Computed values

We ran optPBE-vdW on the (11-20) surface of Hf3N (space group P6322) (8.3 Å film) and found that its density of states N(E) averaged over approximately EF ± 0.2 eV is 1.084 states/eV per atom.

When LaZnSi (100) (space group I-4m2) (8.5 Å film) is calculated with r²SCAN, the ⟨dNN⟩ is 2.635 angstrom, the z_max − z_min of the slab's atomic positions is 6.598 angstrom and the shortest interatomic distance is 2.329 angstrom.

We ran OFR2 on Sr-site K (K_Sr) in Sr2Pd6Ge3 (space group P31m) (1 in 6) and found that its density of states N(E) averaged over approximately EF ± 0.4 eV is 0.494 states/eV per atom.

We ran r2SCAN+rVV10 on La-site Sr (Sr_La) in LaSbP2 (space group Cm) (1 in 9) and found that its substitutional energy is 1.5 eV.

When Te substituting for Ti in 1T-TiSe2 (space group P-3m1) (1 in 9) is calculated with rVV10, the density of states N(E) averaged over approximately EF ± 0.4 eV is 0.382 states/eV per atom.

We ran MS2 on a sheet of ilmenite SnTiO3 (2 layers) and found that its ionisation energy is 4.8 eV.

When a neutral Ca-on-Mg antisite (Ca_Mg) (4-fold site) in CaMg2Al2N4 (space group Cm) (27-atom cell, from the pure elements) is calculated with GGA-PBEsol, the ΔEf is 0.6 eV.

When SrYGa4 (100) (space group I-4m2) (4.2 Å film) is calculated with HSE, the computed energy band gap is 0.0 eV.